Calculated properties

| formula | system | functional | d_Si-H (new bond, product) [Å] |
|---|---|---|---|
| Si(100)-(2×1), with one F on each dimer atom | etch step H(g) → H (on its neighbour Si), with the surface's Si-Si parted (the first reaction of H• near the Si-Si back bond of (*Si)2(*SiF)SiF), 1.18 nm² cell | r2SCAN+rVV10 | 1.52 |